Computed values

a-InGaZnO4 (cooling rate 3 K/ps), O atom (bonded to 1 In, 1 Ga and 2 Zn; to 1 In, 1 Ga and 1 Zn without the defect; 3.73 Å from the defect) at an O vacancy holding two H (charge 0; as two H on metals; the missing O was bonded to 2 In, 1 Ga and 1 Zn; nearest metals Ga at 1.7 Å, Zn at 2.0 Å, In at 2.2 Å, In at 2.6 Å and Zn at 3.3 Å)
functional: r²SCAN
remark: not checked against measurements; a learned potential made the glass; with the core hole its sign may differ
initial-state oxygen 1s core-electron binding energy minus its mean value in the film without defects: 0.60 eV
O 1s BE shift (initial state only, same atom, defective minus pristine): 0.48 eV